DFT results

Q: What does r2SCAN give for MnNi12Pt3 (No. 123) (using the MnCo3Ni12 cell parameters)?
A: The net spin moment is 0.85 μB/atom.

Task: estimate the PBEsol result for AsOSiV (No. 51) (using the CrAsSiO cell parameters).
Answer: net spin moment 0.32 μB/atom

Task: estimate the HSE06 result for Ba2MnMoO6 (Fm-3m).
Answer: net spin moment 0.50 μB/atom

Q: What does PBEsol give for F5FeTl2 (No. 123)?
A: The net spin moment is 0.00 μB/atom.

Q: What does LDA give for osmium(IV) chloride (OsCl4) (No. 65)?
A: The net spin moment is 0.00 μB/atom.

Q: What does BEEF-vdW give for Fe9Ge (No. 12) (FM spin arrangement)?
A: The net spin moment is 2.03 μB/atom.

Q: What does LDA+U give for F6FeGaRb (No. 149) ([0001]–[1-100] shear strain: +3.6%)?
A: The net spin moment is 0.44 μB/atom.

Task: estimate the LDA result for Cl6NiSb (No. 148) (at p = 3 GPa).
Answer: net spin moment 0.12 μB/atom